According to DFT-HSE06, an ordered In0.5Al0.5Te(11-20) slab (space group R3m) (film 6.1 angstroms in thickness) has a calculated smallest direct gap of 1.037 eV.

At the DFT-HSE06 level, a Cu2ZnSiS3Se(010) slab (space group Cm) (film 14.8 angstroms in thickness) shows a surface energy of 0.47 J/m2.

According to HISS, a (010) film of TaPd6Cu5 (about 12 Å thick ({110} on the underlying tetragonal axes), with Ag for the outermost Cu) has a density of states within about 0.2 eV of the Fermi level of 0.231 states/eV per atom.

According to DFT-PBEsol, As substituting for S in K2CuVS4 (space group Fddd) (1 in 16) has a substitution energy of 2.33 eV.

According to DFT-r2SCAN, Ti_Mo in wolframite-type MgMoO4 (1 out of 4) has a lattice constant a of 4.658 Å, a lattice constant b of 5.699 Å, a lattice constant c of 4.952 Å, a mean distance from the doped site to its 4 nearest neighbours of 1.925 Å and a change in volume per atom of 0.662 %.

According to DFT-PBEsol, ordered Ba0.5Ca0.5As0.5P0.5 (space group P3m1) has an elastic Debye temperature of 272.0 K.

At the DFT-PBEsol level, Hf2Ge (space group I4/mcm) shows a volume of 18.8 Å³/atom.

According to DFT-HSE06, Ge_Si (5-fold site) in Mg5Si3 (space group Fmmm) (1 out of 12) has a substitution energy of -0.21 eV.

At the PET-MAD-S 1.6 (machine-learned potential) level, Li_Na[0] in ordered KNa0.5Li0.5Te (space group P-4m2) (supercell size: 48 atoms, reference: pure elements) shows a formation energy of -0.24 eV.

According to DFT-PBEsol, Co substituting for V in K2VFCl4 (space group P4/mmm) (1 in 4) has a density of states within about 0.4 eV of the Fermi level of 0.446 states/eV per atom, a spin polarisation near the Fermi level of 47.67 %, a net spin moment of the cell of 8.197 μB and a largest spin moment on one atom of 2.548 μB.

According to DFT-PBEsol, a Nb2CrRuN2(110) slab (space group P4mm) (film 6.4 angstroms in thickness) has a surface energy of 2.10 J/m2.

At the DFT-PBEsol level, a Ru4Ir4Ni(001) slab (space group I4/mmm) (film 7.5 angstroms in thickness) shows a work function of 5.35 eV.

According to HSE12s, Te substituting for Se (site 2 of 2) in Y8GaP3Se4 (space group R-3m) (1 in 8) has a density of states within about 0.4 eV of the Fermi level of 0.246 states/eV per atom.

According to r2SCAN-L, FePt4 (space group I4/m) has a net magnetic moment of 0.86 μB/atom.

At the GAM level, Ir substituting for Co in Co2NiGa3 (space group P4/mmm) (1 in 8) shows a density of states within about 0.4 eV of the Fermi level of 0.524 states/eV per atom.

At the PET-OMat-S (machine-learned potential) level, W_Cu in Cu3AsS4 (space group P-43m) (1 out of 12) shows a substitution energy of 0.12 eV.